Calculated properties

According to TASK, V_O + F near the interface of a-Al2O3 on a-SiO2 (2.1 Å into the amorphous Al2O3 from interface 1) (remark: one site in one model; shallow levels aren't counted; includes a wider rearrangement of the stack) has a stable charge state q at EF = EV (amorphous Al2O3) of 1 e and a defect charge state with the Fermi level at the conduction band edge of amorphous Al2O3 of -1 e.